DFT results

According to r²SCAN, the (101) Co₂MoTi₃ surface (space group P4/mmm, #123) (thickness t = 5.7 Å) has a WF of 4.05 eV.
At the r²SCAN level, the (101̄0) Co₅W surface (space group P6̄2m, #189) (thickness t = 3.8 Å) (remark: doubtful) shows a WF of 4.47 eV.
According to r²SCAN, a (11-20) film of ZnHf₂N (thickness ≈ 10 Å, indices referred to the ordered cell) has a WF of 3.40 eV.
At the HSE level, the (112̄0) SnAgNb₄C₂ surface (space group P6̄m2, #187) (thickness t = 4.8 Å) shows a WF of 3.95 eV.
According to GGA-PBEsol, a (100) film of Pd₈SbTe₂ (thickness ≈ 7 Å, indices referred to the ordered cell) has a WF of 4.56 eV.
At the EV93 level, the (100) Al₅Ni₂Nb surface (space group I4/mmm, #139) (thickness t = 9.8 Å) shows a WF of 4.10 eV.
According to DFT-LDA, the (101̄1) AlZn₈Pt₆ surface (space group R3̄, #148) (thickness t = 11.7 Å) has a WF of 4.62 eV.
According to HSE, the (110) TaTi₈ surface (space group I4/mmm, #139) (thickness t = 18.4 Å) has a WF of 3.89 eV.
At the GGA-PBEsol level, the (101) Al₃Fe₂Mn surface (space group P4/mmm, #123) (thickness t = 10.8 Å) shows a WF of 4.09 eV.
At the HSE level, the (010) surface of Sr2ZnGa2 (space group C2/m) (4.7 Å film) shows a WF of 2.61 eV.
According to r²SCAN, the (112̄0) Y₃Sb₂Se surface (space group P3̄m1, #164) (thickness t = 8.5 Å) has a WF of 3.50 eV.
According to HSE, the (100) TaYGe surface (space group P4/nmm, #129) (thickness t = 8.0 Å) has a WF of 3.83 eV.